Calculated properties

At the MACE-MPA-0+D3(BJ) (machine-learned potential) level, La2Sc2N2O3 (Cm) shows an average volume per atom of 15.4 A^3/atom. According to HSE06, Ir2Rh3Ni2 (P-1) has an average volume per atom of 12.8 A^3/atom. At the PET-OMat-S (machine-learned potential) level, Y4NbN5 (I4) shows an average volume per atom of 13.7 A^3/atom. According to r²SCAN+rVV10, FeMnPtPd2Ni3 (Pm) has an average volume per atom of 13.0 A^3/atom. According to PBEsol, ordered Ba0.5Sr0.25Ca0.25O (P4/mmm) has an average volume per atom of 18.3 A^3/atom. At the PBEsol level, Ru3Ir (P63/mmc) shows an average volume per atom of 13.5 A^3/atom. At the MACE-MPA-0 (machine-learned potential) level, BaTiSn2O6 (P4mm) (remark: doubtful: it relaxed to a cell whose proportions differ from the given one's by over 8%) shows an average volume per atom of 14.4 A^3/atom. At the PET-OMAD-S (machine-learned potential) level, TiHfNbC3 (I4mm) shows an average volume per atom of 11.1 A^3/atom. According to PET-MAD-S 1.6 (machine-learned potential), Al2S2Se (I41md) has an average volume per atom of 24.6 A^3/atom. At the PBEsol level, In5Sn6 (C2/m) shows an average volume per atom of 26.9 A^3/atom. At the HSE06 level, Cs4NiO4 (C2/m) shows an average volume per atom of 24.1 A^3/atom. At the PET-OMat-S (machine-learned potential) level, Fe3Ni5 (Cmmm) shows an average volume per atom of 11.1 A^3/atom. At the r2SCAN level, Mg4Rh5Ge (P4/mmm) shows an average volume per atom of 14.5 A^3/atom. According to SCAN+rVV10, ZrTa6W (Pm-3) has an average volume per atom of 18.0 A^3/atom. According to PBEsol, GaScInN3 (Cc) (remark: doubtful: it relaxed to a cell whose proportions differ from the given one's by over 8%) has an average volume per atom of 13.6 A^3/atom. At the PET-OMAD-S+D3(BJ) (machine-learned potential) level, CsCu2Cl2I (P2_1/m) shows an average volume per atom of 25.1 A^3/atom. At the PET-OMAD-S (machine-learned potential) level, ordered Cu2Si0.5Ge0.5 (Imma) shows an average volume per atom of 12.9 A^3/atom. According to WC, ordered CsMg0.5Zn0.5AgS2 (C222) has an average volume per atom of 25.7 A^3/atom. According to rVV10, MoReS2Te2 (Cm) has an average volume per atom of 22.4 A^3/atom. At the MACE-MPA-0 (machine-learned potential) level, Ti2RuPtBi2 (I-42d) shows an average volume per atom of 21.0 A^3/atom. At the vdW-DF2 level, Zr2VSe6 (C2/m) shows an average volume per atom of 27.5 A^3/atom. At the r2SCAN level, Pt3Ni (R-3m) shows an average volume per atom of 14.4 A^3/atom. At the PBEsol level, KRbSn2S2O (C2/m) shows an average volume per atom of 30.3 A^3/atom. According to MACE-MPA-0 (machine-learned potential), ordered NaTa0.5Nb0.5O3 (R3) has an average volume per atom of 12.4 A^3/atom. At the r2SCAN level, LiIn5S4Se4 (P-42m) shows an average volume per atom of 26.9 A^3/atom. According to PBEsol, ordered Cs0.25K0.75Au (Im-3m) has an average volume per atom of 31.2 A^3/atom. At the TPSSh level, LiCdInSe3 (P1) shows an average volume per atom of 27.4 A^3/atom. According to r2SCAN, Ta5TiIn2 (I4/mmm) has an average volume per atom of 18.5 A^3/atom. According to PBEsol, Sc3Pd2In3 (P-62m) has an average volume per atom of 19.8 A^3/atom. According to HSE06, ordered FeCoPd2As1.5P0.5 (Fmm2) has an average volume per atom of 13.2 A^3/atom. According to r2SCAN, W5Mo4 (C2/m) has an average volume per atom of 15.8 A^3/atom. According to HSE06, ordered Cd0.5Zn0.5Se0.75Te0.25 (R3m) has an average volume per atom of 27.5 A^3/atom.